hybrid DFT (HSE06) gives MnRu (Pmma) a calculated bandgap of 0.00 eV.
Measurements on ZrNiSn (half-Heusler, F-43m) find a Poisson's ratio of 0.262 (polycrystal, PECS sintered). DFT (PBEsol) gives ZrNiSn (P6_3mc) a C33 of 169.1 GPa, a C44 of 89.76 GPa, an ab-plane unscreened plasma frequency of 1.810 eV, a direction-averaged resistivity scaling figure of merit (ρ0λ) of 61.22 10⁻¹⁶ Ω m², a basal-plane ρλ of 57.51 10⁻¹⁶ Ω m² and a ν_VRH of 0.262.
SevenNet-0 (machine-learned potential) predicts that Sn3SbO4F3 (R3) has a lowest Γ-point phonon frequency excluding acoustic modes (imaginary reported as negative) of 50.12 cm-1.
DFT (r2SCAN) predicts that Cs2RbScF6 (Fm-3m) has an ε(0) of 11.1.
PET-OMat-S+D3(BJ) (machine-learned potential) predicts that YScInN3 (Imm2) (remark: without LO-TO splitting) has a highest Γ-point phonon frequency of 538 cm-1.
GW (G0W0 from PBEsol) predicts that Sr2K3TlO4 (Cm) has a calculated bandgap of 2.47 eV.
BEEF-vdW gives MgLuNO (Pmma) a volume of 14.1 Å³ per atom.
DFT-LDA predicts that GaB2N2As (P3m1) (on the lattice of GaB2N2P) has a density of electronic states g(E) within roughly 0.4 eV on either side of the Fermi level of 0.135 states/eV per atom.
DFT (PBEsol) gives In6PAs5 (P3m1) (remark: without LO-TO splitting) a highest Γ-point phonon frequency of 308 cm-1.
hybrid DFT (HSE06) predicts that ordered Hf0.5Ti0.5O2 (I4_1/amd) (in the HfSiO4 lattice) has a calculated minimum direct band gap of 5.788 eV.
HSEsol gives TaVNbRu (P4mm) a calculated bandgap of 0.00 eV.
vdW-DF-C09 predicts that Ba2AuIn3 (Cm) has a density of electronic states g(E) within roughly 0.2 eV on either side of the Fermi level of 0.669 states/eV per atom.
SevenNet-l3i5 (machine-learned potential) predicts that SrBi2HfO6 (R3) has a volume of 16.1 Å³ per atom.
DFT (PBEsol) predicts that Cs2H6GeO6 (R-3) has a lowest Γ-point phonon frequency excluding acoustic modes (imaginary reported as negative) of 56.19 cm-1, a one-third of the trace of the high-frequency dielectric tensor of 2.868, a n_avg (long-wavelength limit, mean over directions) of 1.694 and an optical birefringence (extraordinary minus ordinary) of 0.023.
rVV10 gives Y2OS2 (Cmc2_1) a Debye temperature from elastic constants of 387.8 K.
DFT (PBEsol) predicts that ordered In0.25Ga0.75P0.75As0.25 (R3m) (-0.5% biaxial strain parallel to (0001)) has a calculated minimum direct band gap of 0.320 eV.